First-principles data

compound	space group	theory	result
Rb2Ba3Cr3Re2O20	I-4, tetragonal	r²SCAN	D_calc 4.63 g cm⁻³; energy above the convex hull of competing phases 50 meV per atom; atomisation energy per atom 5.32 eV per atom
KBaHf6N9	P312, trigonal	r²SCAN	formation energy per atom -1.73 eV per atom